Simulation summary

HSE run on Ca2RuPt3Si4 in P-4m2, neutral Ru-on-Pt antisite (5-fold site), 30-atom cell, from the pure elements (remark: doubtful: it includes the strain energy of another functional's geometry) finished: E_form = 1.28 eV
r²SCAN run on TaSr3NaO6 in R-3c, rhombohedral, neutral vacancy on the Na sublattice (VNa), 44-atom cell, from the pure elements finished: E_form = 3.74 eV
HSE run on SnTiS4 in P2221, orthorhombic, neutral S-on-Sn antisite (SSn), 24-atom cell, from the pure elements (remark: doubtful: it includes the strain energy of another functional's geometry) finished: E_form = 2.10 eV
GGA-PBEsol run on VMgF6 in R-3, rhombohedral, neutral vacancy on the Mg sublattice (v_Mg), 32-atom cell, from the pure elements finished: E_form = 6.24 eV
PBEsol+D3 run on Al2GaP3 in P3m1, trigonal, neutral vacancy on the P sublattice (VP) (next to 1 Al and 3 Ga), 24-atom cell, from the pure elements (remark: doubtful: it includes the strain energy of another functional's geometry) finished: E_form = 3.39 eV
r2SCAN+D3(BJ) run on PtZr2HfTe8 in P3m1, trigonal, neutral vacancy on the Te sublattice (VTe) (site 3 of 8), 36-atom cell, from the pure elements finished: E_form = 2.98 eV
PET-OMAD-S (machine-learned potential) run on SnBePAs in Cc, monoclinic, neutral vacancy on the P sublattice (VP), 32-atom cell, from the pure elements finished: E_form = 1.97 eV
HSE run on Pb2Ag5O6 in P-31m, trigonal, neutral O interstitial (O_i), 39-atom cell, from the pure elements (remark: doubtful: it includes the strain energy of another functional's geometry) finished: E_form = 1.43 eV